formula	space group	functional	remark	heat of formation [eV per atom]
3C-GeC	-	PBEsol	-	0.36
InHgAsS3	Cc	r2SCAN+rVV10	doubtful: it includes the strain energy of another functional's geometry	-0.23
Au4In5Ga3	P-43m	PBEsol	-	-0.22
Hf2MoWFe8	P3m1	PBEsol	doubtful	-0.17
ReMoO6	P6/mmm	WC	doubtful: it includes the strain energy of another functional's geometry	-1.79
WZrSSe3	P3m1	SevenNet-0 (machine-learned potential)	doubtful: it includes the strain energy of another functional's geometry	-0.89
NiAg	P-6m2	PBE	-	0.28
Al3B4N7	Cm	r2SCAN+rVV10	-	-1.05
MnIrPt4Al2	R-3m	PBE	doubtful: it includes the strain energy of another functional's geometry	-0.53
MnFeNi2	P4/mmm	r2SCAN	doubtful: it includes the strain energy of another functional's geometry	-0.05
TaNbSb2	Imm2	RPBE	-	-0.02
Sc2InAl2N5	Immm	r2SCAN	-	-1.29